First-principles data

Q: What does PBEsol on HSE06 geometries give for a nearest-neighbor Zn$_\text{Al}$–Cu$_\text{i}$ pair in α-alumina (R-3c, #167) (charge +1, spin 1/2, about C1 symmetry, nucleus: Zn with 6 O at 1.93 to 2.13 Å and 1 Cu at 2.18 Å, part of the defect, 2.18 Å from the atom with the most spin)?
A: The eQV_zz/h (⁶⁷Zn) is -4.34 MHz and the Voronoi spin population of the atom is 0.000 electrons.